When the reaction MoCp(CO)2(NO)* → MoCp(CO)2* + NO* on Mo(321) precovered with 10.8 NH per nm² (1.67 nm² cell) is calculated with rev-vdW-DF2 (remark: this method missed its lab check on clean surfaces' barriers; the barrier may be far too high, as the path may not begin at the reactant's lowest pose; only an estimate, as no saddle converged), the energy of the activated complex relative to the reactant in the gas phase is -0.87 eV.
We ran optB88-vdW//rev-vdW-DF2 on the reaction Ni(tmeda)Cl2* → Ni(CH3N(CH2)CH2CH2N(CH3)CH3)Cl2* + H* on Ni/Si-terminated NiSi(111) precovered with 2.6 N(CH3)2 per nm² (1.54 nm² cell, tmeda: tetramethylethylenediamine) (remark: the same calculation in rev-vdW-DF2 missed its lab check on clean surfaces' barriers; the barrier may be too low, as DFT didn't follow the whole path) and found that its energy of the activated complex relative to the reactant in the gas phase is 0.18 eV.
We ran r2SCAN+rVV10//rev-vdW-DF2 on Rh(acac)3(ads) → Rh(acac)2(ads) + acac(ads) on acac-precovered Rh(211) (1.1 acac/nm²) (1.78 nm² cell, acac: acetylacetonate) (remark: the same calculation in rev-vdW-DF2 missed its lab check on clean surfaces' barriers; any barrier to entering the layer is left out; DFT didn't follow the whole path; the slab's lower magnetic state isn't used) and found that its energy of the activated complex relative to the reactant in the gas phase is -1.93 eV.
We ran r2SCAN+rVV10//rev-vdW-DF2 on CH3CH(CH3)OH* → CH3CH(CH3)O* + H* on Ir(111) precovered with 7.8 Cl/nm² (1.03 nm² cell) (remark: the same calculation in rev-vdW-DF2 missed its lab check on clean surfaces' barriers; the barrier may be too high, as the path starts above the reactants' lowest state; the search may have missed a lower arrangement of the layer) and found that its energy of the activated complex relative to the reactant in the gas phase is 0.76 eV and its ΔE_TS relative to the clean surface (gas-phase reference for both) is 1.10 eV.
When the reaction Ru(CH2CHCHCH2)(PhEt)* → Ru(CH2CHCHCH)(PhEt)* + H* on Ru(10-15) precovered with 5.9 CO per nm² (1.69 nm² cell, PhEt: ethylbenzene) is calculated with rev-vdW-DF2 (remark: this method missed its lab check on clean surfaces' barriers; any barrier to entering the layer is left out), the energy of the activated complex relative to the reactant in the gas phase is -3.39 eV.
We ran optB88-vdW//rev-vdW-DF2 on the elementary step AlH(CH3)2* → Al(CH3)2* + H* on NiAl(110) (Al/Ni termination) precovered with 2.4 cyclopentadienyl (Cp) per nm² (1.64 nm² cell) (remark: the same calculation in rev-vdW-DF2 missed its lab check on clean surfaces' barriers; the layer rearranges into a higher form than its reference, and a lower one may exist; the search may have missed a lower arrangement of the layer; any barrier to entering the layer is left out) and found that its energy of the activated complex relative to the reactant in the gas phase is -1.55 eV.